Computed values

compound  case  functional  remark  result
Cu (111), bare  reaction Hacac → C5H7O2* + H* (by C-H scission; Hacac = acetylacetone (enol)), A = 0.88 nm², P = 10 Pa  transition-state theory on optB88-vdW//r2SCAN+rVV10  r2SCAN+rVV10 missed its lab check on sticking probabilities; assumes that the H is carried off  log₁₀ of the net reaction rate per surface site (s⁻¹) at 150 °C, side reactions ignored -6.2; log₁₀ of the net reaction rate per surface site (s⁻¹) at 250 °C, side reactions ignored -5.2; log₁₀ of the net reaction rate per surface site (s⁻¹) at 350 °C, side reactions ignored -4.6; log₁₀ of the net reaction rate per surface site (s⁻¹) at 450 °C, side reactions ignored -4.0
bare W(110) vs. amorphous Si<sub>3</sub>N<sub>4</sub> (4.3 nm⁻² NH<sub>2</sub>, 4.3 nm⁻² NH)  initial uptake of methoxo(methyl)bis(methylcyclopentadienyl)hafnium after the inhibitor (dimethylamino)trimethylsilane (100 Pa; a layer with a one-molecule gap in each cell wherever it stays), p<sub>precursor</sub> = 10 Pa  transition-state theory on r2SCAN+rVV10 (no better than guessing on published processes)  this method missed its lab check on sticking probabilities; first steps on ideal surfaces, not a film's selectivity; one patch of a glass that a learned potential made; the limits are for a further step that takes 1 s or no time; the slab has a lower form; this approach missed its lab check on selectivity; uptake on W(110) is rough  minimum log10 ratio of the uptake rate on W(110) to that on Si<sub>3</sub>N<sub>4</sub> at 350 °C 6.9; orders of magnitude by which uptake on W(110) is faster than on Si<sub>3</sub>N<sub>4</sub> at 350 °C, upper limit 8.6
Se(OH)⁺(g) → Se(g) + OH⁺(g)  -  ωB97M-V//ωB97X-D3(BJ)  not checked against measurements  reaction energy for dissociation at 0 K 6.66 eV
low-density a-InGaZnO<sub>4</sub> (ρ = 5.24 g/cm³)  H atom (of a hydroxyl; nearest O at 0.971 and 2.15 Å; its O has Zn at 2.03 Å (which has 4 O), Zn at 2.11 Å (4 O), Zn at 2.12 Å (4 O)) at interstitial H (charge +1; as a hydroxyl; nearest metals Zn at 2.5 Å, Zn at 2.6 Å, Zn at 2.6 Å, In at 2.7 Å and In at 3.2 Å)  r2SCAN meta-GGA  such values missed their lab check, which had only other elements; a learned potential made the glass; includes a lasting rearrangement of the glass  NQCC C_Q for ²H 0.282 MHz; quadrupolar asymmetry parameter η<sub>Q</sub> 0.03
second transition state in the aqueous cleavage of the Si-O bond of C6H18O3Si3 (SMILES C[Si]1(C)O[Si](C)(C)[O:2][Si:1](C)(C)O1, between its mapped atoms) by acid hydrolysis with H3O⁺  3 further explicit waters, etchant at 1 mol/L, associative path; at this point: Si-O breaks and H transfer  B3LYP-D4/C-PCM  -  internuclear distance of the scissile Si–O bond to the leaving group 2.256 Å; imaginary-mode frequency ν<sub>i</sub> (magnitude) 57 cm^-1
pristine TiN(100)  bis(cyclopentadienyl)ruthenium adsorbed on a full inhibitor layer of aniline (bound by aniline → C6H6N* + ½ H2; 4.5 per nm²), less one molecule per cell,, cell footprint 1.78 nm²  r2SCAN+rVV10  not checked against measurements  molecular adsorption energy, E(surface + molecule) − E(surface) − E(molecule) -1.36 eV
the reaction Al(CH3CH(CH2)CH3)2F* → Al(CH3CH(CH2)CH3)2* + F* on Al-terminated γ-TiAl(110)  -  rev-vdW-DF2  -  d<sub>TS</sub>(Al-F), breaking bond 3.19 Å; imaginary frequency of the transition state (magnitude, rigid slab) 114 cm^-1; net atomic Bader charges summed over the adsorbate in the transition state -1.48 e; ΔE<sub>ZPE</sub>‡ for the forward reaction -0.02 eV
the reaction TiI* → Ti* + I* on Al-terminated Al3Ti(110)  -  r2SCAN+rVV10//rev-vdW-DF2  this method puts whole depositions too far uphill  Δ<sub>r</sub>E for separately adsorbed species 0.86 eV
the gas-phase reaction Cu(acac)(PF3) → Cu(acac) + PF3  acac: acetylacetonato  ωB97M-V//PBE0-D3(BJ)  this method missed its lab check  BDE at 298 K 127.6 kJ/mol; G(products) − G(reactants) at 298 K and 1 bar 84 kJ/mol; G(products) − G(reactants) at 500 K and 1 bar 51 kJ/mol; G(products) − G(reactants) at 700 K and 1 bar 20 kJ/mol
Si(111), with one OH on each top Si atom  reaction O-H* + SiMe3(NMe2) → O-SiMe3* + HNMe2 (first ligand exchange), cell cross-section 1.15 nm² parallel to the surface  RPBE//r2SCAN+rVV10  r2SCAN+rVV10 missed its lab check on barriers  barrier height referenced to the adsorbed state 0.90 eV; E<sub>TS</sub> − E(separated reactants) 1.07 eV; reverse activation energy from the adsorbed products 1.28 eV; overall reaction barrier, maximum energy rise from any state to a subsequent state, including product desorption 1.26 eV
the gas-phase dissociation SO2H2⁻ → S(O)H2⁻ (as loosely held pieces) + O  -  ωB97M-V//ωB97X-D3(BJ)  not checked against measurements; the ion is at best metastable; a dipole-bound anion wouldn't show in this basis  reaction energy for dissociation at 0 K 3.39 eV
otherwise adsorbate-free Ge(001)-(2×1)  reaction PH2* → PH* + H* (decomposition of an adsorbed fragment; the group's H moves to a surface Ge atom that is two bonds from its site, and its P atom bonds to a surface Ge atom that is two bonds from its site) at the two atoms of one dimer (Ge-PH2 and Ge-H), cell cross-section 2.56 nm² parallel to the surface  HSE06-D3(BJ)//r2SCAN+rVV10  not checked against measurements; a bare dimer is flat rather than buckled in some state  ΔE<sub>rxn</sub> 0.62 eV; reaction energy for forming the product at the most favourable site found 0.02 eV